DFT results

Li₃PoO₃(OH) (P2₁/m) by r2SCAN+rVV10 => electron effective mass parallel to the layers 1.5 mₑ, density-of-states mass of conduction electrons 2.7 mₑ, conduction band effective density of states Nc at 300 K 1.1e+20 cm^-3, energy distance from the lowest conduction band to the next 0.08 eV, effective mass of holes 2.4 mₑ, in-plane mh* 4.0 mₑ
Sb₂P₄O₁₃ (C2/c) by r2SCAN+rVV10 => electron effective mass parallel to the layers 2.7 mₑ, density-of-states mass of conduction electrons 3.9 mₑ, conduction band effective density of states Nc at 300 K 2e+20 cm^-3, energy distance from the lowest conduction band to the next 0.03 eV, effective mass of holes 2.9 mₑ, in-plane mh* 2.1 mₑ
PaO₂I (Cmcm) by r2SCAN+rVV10 => electron effective mass parallel to the layers 10 mₑ, density-of-states mass of conduction electrons 14 mₑ, conduction band effective density of states Nc at 300 K 1.3e+21 cm^-3, energy distance from the lowest conduction band to the next 0.00 eV, effective mass of holes 1.4 mₑ, in-plane mh* 0.95 mₑ
C₈H₆O₅Zn (Pca2₁) by r2SCAN+rVV10 => electron effective mass parallel to the layers 4.1 mₑ, density-of-states mass of conduction electrons 3.5 mₑ, conduction band effective density of states Nc at 300 K 1.7e+20 cm^-3, energy distance from the lowest conduction band to the next 0.00 eV, effective mass of holes 6.4 mₑ, in-plane mh* 4.8 mₑ
C₁₀H₁₂FeN₆O₂PdS₄ (P-1) by r2SCAN+rVV10 => electron effective mass parallel to the layers 0.59 mₑ, density-of-states mass of conduction electrons 1.0 mₑ, conduction band effective density of states Nc at 300 K 2.6e+19 cm^-3, separation between the lowest conduction band and the next one of the same spin 0.24 eV, effective mass of holes 1.0 mₑ, in-plane mh* 0.67 mₑ
BiUSe₄ (C2/m) by r2SCAN+rVV10 => electron effective mass parallel to the layers 3.7 mₑ, density-of-states mass of conduction electrons 4.2 mₑ, conduction band effective density of states Nc at 300 K 2.1e+20 cm^-3, separation between the lowest conduction band and the next one of the same spin 0.08 eV, effective mass of holes 2.8 mₑ, in-plane mh* 2.2 mₑ
alpha-zirconium nitride bromide by r2SCAN+rVV10 => electron effective mass parallel to the layers 0.35 mₑ, density-of-states mass of conduction electrons 1.4 mₑ, conduction band effective density of states Nc at 300 K 4.2e+19 cm^-3, energy distance from the lowest conduction band to the next 1.31 eV, effective mass of holes 0.83 mₑ, in-plane mh* 0.57 mₑ
Rb(O₂)₄F₆ (P-1) by r2SCAN+rVV10 => electron effective mass parallel to the layers 3.8 mₑ, density-of-states mass of conduction electrons 6.2 mₑ, conduction band effective density of states Nc at 300 K 3.8e+20 cm^-3, separation between the lowest conduction band and the next one of the same spin 0.01 eV, effective hole mass for density of states calculations 27 mₑ, 300 K effective density of valence-band states NV 3.6e+21 cm^-3
CaAu₂SnS₄ (I222) by r2SCAN+rVV10 => electron effective mass parallel to the layers 0.35 mₑ, density-of-states mass of conduction electrons 0.51 mₑ, conduction band effective density of states Nc at 300 K 9.1e+18 cm^-3, energy distance from the lowest conduction band to the next 1.13 eV, effective mass of holes 0.66 mₑ, in-plane mh* 0.75 mₑ
ordered SnSe₀.₅S₁.₅ (P-1) by r2SCAN+rVV10 => electron effective mass parallel to the layers 0.34 mₑ, density-of-states mass of conduction electrons 0.65 mₑ, conduction band effective density of states Nc at 300 K 1.3e+19 cm^-3, energy distance from the lowest conduction band to the next 0.00 eV, effective mass of holes 1.6 mₑ, in-plane mh* 1.8 mₑ
CuZnCl3 (C2/m) by r2SCAN+rVV10 => electron effective mass parallel to the layers 0.38 mₑ, density-of-states mass of conduction electrons 0.40 mₑ, conduction band effective density of states Nc at 300 K 6.4e+18 cm^-3, energy distance from the lowest conduction band to the next 1.06 eV, effective mass of holes 4.6 mₑ, in-plane mh* 3.1 mₑ
AgTeF₅ (Pnma) by r2SCAN+rVV10 => electron effective mass parallel to the layers 1.2 mₑ, density-of-states mass of conduction electrons 1.2 mₑ, conduction band effective density of states Nc at 300 K 3.1e+19 cm^-3, energy distance from the lowest conduction band to the next 0.07 eV, effective mass of holes 9.3 mₑ, in-plane mh* 6.2 mₑ